HgZn2S2Te (Imm2, #44) | PBEsol | Hill-averaged shear modulus G_H 21.49 GPa | Hill Young's modulus E_H 57.80 GPa | Poisson's ratio from the Hill-averaged bulk and shear moduli 0.345 | v_L (polycrystal) 3.859 km s⁻¹ | isotropic aggregate V_S 1.879 km s⁻¹ | Θ_D (elastic) 218.6 K
Ge2SeTe (R3m) | LDA | Hill-averaged shear modulus G_H 17.23 GPa | Hill Young's modulus E_H 45.07 GPa | C11 84.19 GPa | C12 32.82 GPa | C13 22.94 GPa | C33 46.01 GPa
Zr3Nb3C4 (C2, #5) | PET-OMAD-S (machine-learned potential) | Hill-averaged shear modulus G_H 116.5 GPa | Hill Young's modulus E_H 295.8 GPa | Poisson's ratio from the Hill-averaged bulk and shear moduli 0.269 | v_L (polycrystal) 7.146 km s⁻¹ | isotropic aggregate V_S 4.015 km s⁻¹ | Θ_D (elastic) 554.6 K
InAl4P4Sb (R3m, #160) | PET-OMat-S (machine-learned potential) | Hill-averaged shear modulus G_H 35.68 GPa | Hill Young's modulus E_H 91.00 GPa | C11 116.8 GPa | C12 42.15 GPa | C13 38.09 GPa | C33 137.5 GPa
Pb2Sb2STe4 (R3m, #160) | rVV10 | Hill-averaged shear modulus G_H 9.07 GPa | Hill Young's modulus E_H 24.95 GPa | C11 57.45 GPa | C12 25.75 GPa | C13 23.64 GPa
Pt5Ge (C2/m, #12) | PET-OMat-S (machine-learned potential) | Hill-averaged shear modulus G_H 35.29 GPa | Hill Young's modulus E_H 100.3 GPa | Poisson's ratio from the Hill-averaged bulk and shear moduli 0.421 | v_L (polycrystal) 3.737 km s⁻¹ | isotropic aggregate V_S 1.380 km s⁻¹ | Θ_D (elastic) 186.5 K
CaY2SnO6 (R3, #146) | MACE-MPA-0 (machine-learned potential) | Hill-averaged shear modulus G_H 56.62 GPa | Hill Young's modulus E_H 147.5 GPa | C11 226.4 GPa | C12 112.5 GPa | C13 78.70 GPa | C33 159.1 GPa
Na2AlGaSe4 (I-42m) | PBEsol | Hill-averaged shear modulus G_H 15.02 GPa | Hill Young's modulus E_H 38.90 GPa | maximum phonon frequency at Γ (simulation cell) 364.6 cm-1 | mixing energy relative to NaAlSe2 and NaGaSe2 in the I4/mcm structure 0.982 meV per atom | Poisson's ratio from the Hill-averaged bulk and shear moduli 0.295